Computed values

[scalar-relativistic r²SCAN] an isolated pair of neutral La and Tl atoms, lowest electronic state found, the interaction energy over the bare nuclei's repulsion (remark: not checked against measurements; r2SCAN's free La atom has a configuration that isn't the lowest in CCSD(T); lacks spin-orbit coupling, which matters here): screening function (2 Å apart) = 0.000217, screening function (2.2 Å apart) = 9.18e-05, screening function (2.4 Å apart) = 1.79e-05, screening function (2.6 Å apart) = -3.06e-05, screening function (2.8 Å apart) = -5.81e-05
[scalar-relativistic r²SCAN] isolated Ge⁰–In⁰ atom pair, pair potential normalized to the Coulomb repulsion of the bare nuclei, lowest electronic state obtained (remark: not checked against measurements): screening function (1.4 Å apart) = 0.00173, screening function (1.5 Å apart) = 0.00118, screening function (1.6 Å apart) = 0.000788, screening function (1.8 Å apart) = 0.000296, screening function (2 Å apart) = 3.66e-05, screening function (2.2 Å apart) = -0.000138
[scalar-relativistic r²SCAN] isolated Co⁰–Ge⁰ atom pair, pair potential normalized to the Coulomb repulsion of the bare nuclei, lowest electronic state obtained (remark: not checked against measurements; r2SCAN's free Co atom has a configuration that isn't the lowest in CCSD(T)): screening function (1.5 Å apart) = 0.000732, screening function (1.6 Å apart) = 0.000305, screening function (1.8 Å apart) = -0.000194, screening function (2 Å apart) = -0.000419
[scalar-relativistic r²SCAN] isolated B⁰–Sr⁰ atom pair, pair potential normalized to the Coulomb repulsion of the bare nuclei, lowest electronic state obtained (remark: not checked against measurements): screening function (0.4 Å apart) = 0.121, screening function (0.45 Å apart) = 0.0988, screening function (0.5 Å apart) = 0.0817, screening function (0.6 Å apart) = 0.0581, screening function (0.7 Å apart) = 0.0427, screening function (0.8 Å apart) = 0.0312
[scalar-relativistic r²SCAN] isolated Br⁰–Pb⁰ atom pair, pair potential normalized to the Coulomb repulsion of the bare nuclei, lowest electronic state obtained (remark: not checked against measurements): screening function (0.8 Å apart) = 0.0127, screening function (0.9 Å apart) = 0.00882, screening function (1 Å apart) = 0.00615
[scalar-relativistic r²SCAN] isolated He⁰–Fe⁰ atom pair, pair potential normalized to the Coulomb repulsion of the bare nuclei, lowest electronic state obtained (remark: not checked against measurements): screening function (1.2 Å apart) = 0.00656, screening function (1.3 Å apart) = 0.00494, screening function (1.4 Å apart) = 0.00357, screening function (1.5 Å apart) = 0.00270, screening function (1.6 Å apart) = 0.00214, screening function (1.8 Å apart) = 0.00141
[scalar-relativistic r²SCAN] isolated Mg⁰–I⁰ atom pair, pair potential normalized to the Coulomb repulsion of the bare nuclei, lowest electronic state obtained (remark: not checked against measurements): screening function (1.1 Å apart) = 0.00899, screening function (1.2 Å apart) = 0.00676, screening function (1.3 Å apart) = 0.00512, screening function (1.4 Å apart) = 0.00386, screening function (1.5 Å apart) = 0.00285, screening function (1.6 Å apart) = 0.00202
[scalar-relativistic r²SCAN] an isolated pair of neutral Cd and Cs atoms, lowest electronic state found, the interaction energy over the bare nuclei's repulsion (remark: not checked against measurements): screening function (0.35 Å apart) = 0.0879, screening function (0.4 Å apart) = 0.0702, screening function (0.45 Å apart) = 0.0572, screening function (0.5 Å apart) = 0.0470, screening function (0.6 Å apart) = 0.0317, screening function (0.7 Å apart) = 0.0217
[scalar-relativistic r²SCAN] isolated Cd⁰–Au⁰ atom pair, pair potential normalized to the Coulomb repulsion of the bare nuclei, lowest electronic state obtained (remark: not checked against measurements): screening function (1.5 Å apart) = 0.000989, screening function (1.6 Å apart) = 0.000667, screening function (1.8 Å apart) = 0.000273, screening function (2 Å apart) = 7.9e-05, screening function (2.2 Å apart) = -1.16e-05, screening function (2.4 Å apart) = -4.88e-05
[scalar-relativistic r²SCAN] isolated Ca⁰–Fe⁰ atom pair, pair potential normalized to the Coulomb repulsion of the bare nuclei, lowest electronic state obtained (remark: not checked against measurements): screening function (0.2 Å apart) = 0.262, screening function (0.25 Å apart) = 0.203, screening function (0.3 Å apart) = 0.157, screening function (0.35 Å apart) = 0.123, screening function (0.4 Å apart) = 0.0978, screening function (0.45 Å apart) = 0.0798
[scalar-relativistic r²SCAN] isolated P⁰–Ga⁰ atom pair, pair potential normalized to the Coulomb repulsion of the bare nuclei, lowest electronic state obtained (remark: not checked against measurements): screening function (1.1 Å apart) = 0.00699, screening function (1.2 Å apart) = 0.00493, screening function (1.3 Å apart) = 0.00337, screening function (1.4 Å apart) = 0.00218, screening function (1.5 Å apart) = 0.00130, screening function (1.6 Å apart) = 0.000655
[scalar-relativistic r²SCAN] isolated Sr⁰–Tl⁰ atom pair, pair potential normalized to the Coulomb repulsion of the bare nuclei, lowest electronic state obtained (remark: not checked against measurements; lacks spin-orbit coupling, which matters here): screening function (3 Å apart) = -3.46e-05
[scalar-relativistic r²SCAN] isolated S⁰–Se⁰ atom pair, pair potential normalized to the Coulomb repulsion of the bare nuclei, lowest electronic state obtained (remark: not checked against measurements): screening function (1.8 Å apart) = -0.000738, screening function (2 Å apart) = -0.00109
[scalar-relativistic r²SCAN] isolated B⁰–Ge⁰ atom pair, pair potential normalized to the Coulomb repulsion of the bare nuclei, lowest electronic state obtained (remark: not checked against measurements): screening function (1.4 Å apart) = 0.00133, screening function (1.5 Å apart) = 1.92e-06, screening function (1.6 Å apart) = -0.00109
[scalar-relativistic r²SCAN] neutral Fe atom interacting with a second neutral Fe atom in vacuum, pair potential normalized to the Coulomb repulsion of the bare nuclei, lowest electronic state obtained (remark: not checked against measurements): screening function (0.25 Å apart) = 0.189, screening function (0.3 Å apart) = 0.146, screening function (0.35 Å apart) = 0.116, screening function (0.4 Å apart) = 0.0937, screening function (0.45 Å apart) = 0.0738, screening function (0.5 Å apart) = 0.0569
[scalar-relativistic r²SCAN] isolated Li⁰–Co⁰ atom pair, pair potential normalized to the Coulomb repulsion of the bare nuclei, lowest electronic state obtained (remark: not checked against measurements; r2SCAN's free Co atom has a configuration that isn't the lowest in CCSD(T)): screening function (0.5 Å apart) = 0.0767, screening function (0.6 Å apart) = 0.0528, screening function (0.7 Å apart) = 0.0357, screening function (0.8 Å apart) = 0.0237, screening function (0.9 Å apart) = 0.0158, screening function (1 Å apart) = 0.0105
[scalar-relativistic r²SCAN] an isolated pair of neutral V and Bi atoms, lowest electronic state found, the interaction energy over the bare nuclei's repulsion (remark: not checked against measurements): screening function (0.7 Å apart) = 0.0201, screening function (0.8 Å apart) = 0.0139, screening function (0.9 Å apart) = 0.00990
[scalar-relativistic r²SCAN] isolated Ge⁰–Cd⁰ atom pair, pair potential normalized to the Coulomb repulsion of the bare nuclei, lowest electronic state obtained (remark: not checked against measurements): screening function (1.4 Å apart) = 0.00176, screening function (1.5 Å apart) = 0.00121, screening function (1.6 Å apart) = 0.000819, screening function (1.8 Å apart) = 0.000341, screening function (2 Å apart) = 9.36e-05, screening function (2.2 Å apart) = -3.09e-05
[scalar-relativistic r²SCAN] isolated Se⁰–Te⁰ atom pair, pair potential normalized to the Coulomb repulsion of the bare nuclei, lowest electronic state obtained (remark: not checked against measurements): screening function (0.7 Å apart) = 0.0240, screening function (0.8 Å apart) = 0.0167, screening function (0.9 Å apart) = 0.0115, screening function (1 Å apart) = 0.00811, screening function (1.1 Å apart) = 0.00581, screening function (1.2 Å apart) = 0.00420
[scalar-relativistic r²SCAN] isolated Fe⁰–Nb⁰ atom pair, pair potential normalized to the Coulomb repulsion of the bare nuclei, lowest electronic state obtained (remark: not checked against measurements): screening function (1.2 Å apart) = 0.00232, screening function (1.3 Å apart) = 0.00129, screening function (1.4 Å apart) = 0.000616, screening function (1.5 Å apart) = 0.000193, screening function (1.6 Å apart) = -5.23e-05, screening function (1.8 Å apart) = -0.000256
[scalar-relativistic r²SCAN] isolated Cl⁰–Ru⁰ atom pair, pair potential normalized to the Coulomb repulsion of the bare nuclei, lowest electronic state obtained (remark: not checked against measurements): screening function (2 Å apart) = -0.000610
[scalar-relativistic r²SCAN] isolated H⁰–Rb⁰ atom pair, pair potential normalized to the Coulomb repulsion of the bare nuclei, lowest electronic state obtained (remark: not checked against measurements): screening function (0.25 Å apart) = 0.228, screening function (0.3 Å apart) = 0.185, screening function (0.35 Å apart) = 0.155, screening function (0.4 Å apart) = 0.132, screening function (0.45 Å apart) = 0.113, screening function (0.5 Å apart) = 0.0972
[scalar-relativistic r²SCAN] isolated Be⁰–Mg⁰ atom pair, pair potential normalized to the Coulomb repulsion of the bare nuclei, lowest electronic state obtained (remark: not checked against measurements): screening function (0.05 Å apart) = 0.719, screening function (0.07 Å apart) = 0.646, screening function (0.1 Å apart) = 0.554, screening function (0.125 Å apart) = 0.488, screening function (0.15 Å apart) = 0.431, screening function (0.2 Å apart) = 0.343
[scalar-relativistic r²SCAN] an isolated pair of neutral Ne and Bi atoms, lowest electronic state found, the interaction energy over the bare nuclei's repulsion (remark: not checked against measurements; lacks spin-orbit coupling, which matters here): screening function (1.5 Å apart) = 0.00168, screening function (1.6 Å apart) = 0.00123, screening function (1.8 Å apart) = 0.000719, screening function (2 Å apart) = 0.000469, screening function (2.2 Å apart) = 0.000278, screening function (2.4 Å apart) = 0.000163